Calculated properties

## Cl<sub>3</sub>HK<sub>6</sub> in P3m1
r²SCAN+rVV10 results
atomic volume: 36.5 Å³ per atom

## Li2ZrP2 in P-3m1
r²SCAN+rVV10 results
calculated band gap E<sub>g</sub>: 0.00 eV

## LaCBr in C2/m
r²SCAN+rVV10 results
transport spin polarization (negative if minority spins dominate): 0.0 %
√⟨v_F²⟩: 4.89 10⁵ m/s
minimum plasma frequency over all directions: 0.34 eV
ρλ figure of merit: 29.2 10⁻¹⁶ Ω m²
minimum ρλ over the transport axes: 15.5 10⁻¹⁶ Ω m²
highest Drude plasma frequency along any direction: 4.41 eV

## As<sub>2</sub>BaPb<sub>2</sub> in P-3m1
r²SCAN+rVV10 results
total magnetic moment per atom: 0.00 μ_B/atom

## BaLi<sub>2</sub>Mg<sub>2</sub>Si<sub>2</sub> in R-3m, temperature: 300, doping: 20
a constant relaxation time in r²SCAN with spin-orbit coupling results
constant-relaxation-time thermoelectric power for 10²⁰ electrons/cm³ at 300 K: -50 μV K⁻¹
CRTA Seebeck coefficient α at a p-type carrier density of 10²⁰ cm⁻³ and 300 K: 23 μV K⁻¹

## BiSn2Te2 in R3m, compare: mixture
DFT-PBEsol results
volume calculated with the PBEsol functional: 30.66 Å³ per atom
PBEsol formation enthalpy ΔH<sub>f</sub> at 0 K: -0.093 eV/atom

## As<sub>2</sub>CaMnZn in P3m1
DFT (r2SCAN) results
E<sub>f</sub>: -0.86 eV/atom

## BrFSn in P4/nmm
r²SCAN+rVV10 results
frequency of the lowest Γ-point optical mode: -80 cm-1
highest Γ-point phonon frequency including LO–TO splitting: 355 cm-1

## BrFRb<sub>3</sub> in P3m1
optB86b-vdW results
total magnetic moment per atom: 0.00 μ_B/atom

## Nb6SnSb in Pm-3
DFT (r2SCAN) results
shear modulus μ: 63 GPa
Young's modulus E: 168 GPa

## Ga<sub>2</sub>Mg<sub>5</sub>Pb in I4/mcm
DFT (r2SCAN) results
total magnetic moment per atom: 0.00 μ_B/atom

## cubic CsK<sub>2</sub>Sb
r²SCAN+rVV10 results
frequency of the lowest Γ-point optical mode: 56 cm-1
highest Γ-point phonon frequency including LO–TO splitting: 126 cm-1

## FeLiNi<sub>2</sub>O<sub>6</sub> in R-3
r²SCAN+U results
remark: the magnetic order is undecided
highest magnetic moment on any atom: 3.99 μ_B
magnetisation μ<sub>0M</sub>: 0.00 T
energy of the lowest non-ferromagnetic order relative to the ferromagnetic state: 0.0 meV per magnetic atom

## O<sub>2</sub>RbSb in C2/c, temperature: 300
Boltzmann equation in PET-MAD, on a structure that the potential relaxed and DFT didn't results
isotropic average of the lattice thermal conductivity κ<sub>l</sub> at 300 K from MLP-based BTE calculations: 1.37 W m⁻¹ K⁻¹
highest principal lattice thermal conductivity at 300 K from the Peierls–Boltzmann equation with a machine-learned force field: 2.59 W m⁻¹ K⁻¹
LTC in the most thermally resistive direction at 300 K from the phonon Boltzmann equation with MLIP force constants: 0.49 W m⁻¹ K⁻¹
ratio of largest to smallest principal lattice thermal conductivity at 300 K from the phonon Boltzmann equation with a machine-learnt potential: 5.26
average isotopically pure lattice thermal conductivity at 300 K (BTE, machine-learning potential): 1.37 W m⁻¹ K⁻¹
mean relative phonon linewidth at 300 K (BTE, machine-learning potential): 5.3 %

## Li<sub>2</sub>Pt in P6/mmm
DFT (r2SCAN) results
total solar absorptance of a smooth, flat surface: 43 %
plasmonic FOM (−Re ε/Im ε) at 633 nm: 0.00
power reflection coefficient at 633 nm: 52 %
daylight transmittance at a film thickness of 10 nm: 29 %
633 nm reflectivity contrast between light polarizations: 40 points
E<sub>p</sub>,mid/E<sub>p</sub>,max of the three principal plasma energies: 0.45

## LiBi3S5 in C2/m
r²SCAN+rVV10 results
crystallographic density D<sub>x</sub>: 6.13 g cm⁻³
signed distance to the hull of all other phases (positive above): -2 meV atom⁻¹
atomisation energy per atom: 3.38 eV/atom

## CsCl-type MgRh in Pm-3m
isotropic Eliashberg theory in PBEsol results
superconducting transition temperature from isotropic Eliashberg theory: 0.0 K

## BeC<sub>2</sub>O<sub>6</sub>Sr in C2
hybrid DFT (HSE06) results
calculated band gap E<sub>g</sub>: 7.19 eV

## MoO<sub>4</sub>Tl<sub>2</sub> in Pna2<sub>1</sub>
hybrid DFT (HSE06) results
calculated E<sub>g</sub>^dir: 4.21 eV
calculated band gap with SOC: 3.79 eV

## BaLuO<sub>6</sub>PbTa in R3
hybrid DFT (HSE06) results
calculated band gap E<sub>g</sub>: 4.90 eV

## AlC<sub>3</sub>Nb<sub>4</sub> MAX phase
DFT (r2SCAN) results
transport spin polarization (negative if minority spins dominate): 0.0 %
minimum plasma frequency over all directions: 2.28 eV
highest Drude plasma frequency along any direction: 3.42 eV
ρλ figure of merit: 22.4 10⁻¹⁶ Ω m²
minimum ρλ over the transport axes: 18.7 10⁻¹⁶ Ω m²
resistivity times electron mean free path along the axis where the product is largest: 36.7 10⁻¹⁶ Ω m²

## LiBaP in P-6m2
r²SCAN+rVV10 results
crystallographic density D<sub>x</sub>: 3.87 g cm⁻³
signed distance to the hull of all other phases (positive above): 38 meV atom⁻¹
atomisation energy per atom: 3.54 eV/atom

## CaHgSn in P63mc
r²SCAN+rVV10 results
total magnetic moment per atom: 0.00 μ_B/atom

## Rb2SrHfO4 in Pc
DFT (r2SCAN) results
E<sub>f</sub>: -2.70 eV/atom